borophosphosilicate glass with three B and two P to 14 Si (modelled as Si28B6P4O75), reaction B-O + HBr → B-Br + H-O of one molecule with one B-O bond, at one 1.35 Å bond picked for a low product, with the attacked B bonded to 3 O, and the leaving O to 1 B and 1 Si at an angle of 134° to the bond
functional: transition-state theory on r²SCAN+rVV10
remark: not checked against measurements; the glass is a bond-switching model; the attacked bond doesn't fully break; no tunnelling or back reaction
base-10 logarithm of the ZPE-inclusive rate prefactor in s⁻¹ at 25 °C: 11.8
log10 rate coefficient (s⁻¹, molecule already at the bond, 400 °C): 7.7
log10 of the rate in s⁻¹, normalized per bond, at the equilibrium gas loading for 1 bar and 400 °C: -1.3
base-10 logarithm of the ZPE-inclusive rate prefactor in s⁻¹ at 400 °C: 12.4
log10 rate coefficient (s⁻¹, molecule already at the bond, 900 °C): 9.8
log10 of the rate in s⁻¹, normalized per bond, at the equilibrium gas loading for 1 bar and 900 °C: 1.6

a-Zn2SiO4, reaction Si-O + H2 → Si-H + H-O of one molecule with one Si-O bond, attack on Si in one SiO4 unit, breaking a representative 1.68 Å bond to O with 1 Si and 3 Zn neighbors at 87°, 108° and 108° to that bond
functional: transition-state theory on r²SCAN+rVV10
remark: not checked against measurements; a learned potential made the glass; other bonds change too; reducing the cations instead may be far more favourable; the highest of 2 saddles; no tunnelling or back reaction
base-10 logarithm of the ZPE-inclusive rate prefactor in s⁻¹ at 25 °C: 11.4
base-10 logarithm of the ZPE-inclusive rate prefactor in s⁻¹ at 400 °C: 11.9
base-10 logarithm of the ZPE-inclusive rate prefactor in s⁻¹ at 900 °C: 12.0